Calculated properties

We ran HSE on the complex formed by boron on the silicon site and gallium on the silicon site in α-quartz silica (q = -1, S = 1/2, approximately C1 symmetry) and found that its total spin-up minus spin-down population of the B atoms is -0.01 electrons, its total spin-up minus spin-down population of the Ga atoms is 0.00 electrons, its total spin-up minus spin-down population of the O atoms is 1.02 electrons and its total spin-up minus spin-down population of the Si atoms is 0.00 electrons.